Calculated properties

When rhombohedral Br6 Mo1 Na2 [R-3, #148] is calculated with r2SCAN+rVV10, the lattice constant a is 7.032 Å, the lattice constant c is 17.87 Å, the density is 4.044 g/cm³, the mean distance to the nearest neighbour is 2.632 Å, the shortest distance from Br to its first shell of neighbours is 2.555 Å and the longest distance from Br to its first shell of neighbours is 2.948 Å.
We ran vdW-DF3-opt1 on orthorhombic In1 N6 Sc5 [Pmmm, #47] and found that its volume is 11.4 Å³ per atom.
We ran DD-RSH-CAM on wurtzite CdSe ((11-20) biaxial strain, ε = -0.5%) and found that its calculated smallest direct gap is 1.718 eV. In the lab, unstrained CdSe (P63mc) shows a band gap of 1.74 eV (300 K).
When tetragonal As1 P1 Rh2 Ti2 [P-4m2, #115] is calculated with SevenNet-0 (machine-learned potential), the volume is 16.6 Å³ per atom.
We ran r2SCAN+SOC on cubic Ca1 F6 Pd1 [Fm-3m, #225] (same cell size and shape as SrPdF6) and found that its calculated smallest direct gap is 2.303 eV.
We ran HSE03 on cubic Al1 Pd1 Sn1 [F-43m, #216] and found that its density of states within about 0.2 eV of the Fermi level is 0.285 states/eV per atom, its mean Fermi velocity is 11.79 10⁵ m/s, its shear modulus (Hill average) is 32.81 GPa, its Young's modulus (Hill average) is 89.11 GPa, its elastic constant C11 is 140.9 GPa and its elastic constant C12 is 86.40 GPa.
When IrRh2Al4 [Cmmm] is calculated with GGA-PBEsol, the energy of formation is -0.88 eV per atom.
We ran PET-OMat-S (machine-learned potential) on CrHfAs2 [P-3m1] and found that its shear modulus (Hill average) is 66.49 GPa, its Young's modulus (Hill average) is 164.2 GPa, its elastic constant C11 is 159.7 GPa, its elastic constant C12 is 58.35 GPa, its elastic constant C13 is 80.91 GPa and its elastic constant C33 is 173.2 GPa.
When tetragonal Mo1 Ni2 Ru1 [I-4m2, #119] is calculated with MACE-MPA-0 (machine-learned potential), the elastic constant C44 is 124.2 GPa, the Poisson's ratio (Hill average) is 0.332, the longitudinal speed of sound in a polycrystal is 5.994 km/s, the transverse speed of sound in a polycrystal is 3.009 km/s and the elastic Debye temperature is 429.0 K.
When chalcopyrite CuTlSe2 (same cell size and shape as CuInSe2) is calculated with GGA-PBEsol, the lowest optical phonon at the zone centre (negative if imaginary) is 39.86 cm⁻¹.
We ran r²SCAN on orthorhombic Al5 Ta3 [Cmmm, #65] and found that its volume is 16.2 Å³ per atom.
We ran rMS-RPBEl on GeSi3C6 [Cm] and found that its volume is 9.9 Å³ per atom.